r2SCAN ΔSCF on r2SCAN+rVV10 geometries gives a C atom (bonded to 3 H and C; one of 4 alike) of intact adsorbed SiH2(NEt2)2 on hydroxylated m-ZrO₂(-111) at a bridging OH coverage of 4.5 nm⁻² (coverage 0.75 per nm²) (remark: its lab check passed, but had no case like this; a bond of the surface opens) a core-level C 1s binding energy (from the vacuum level of the adsorbate-free surface, calibrated to one measured line) of 289.57 eV.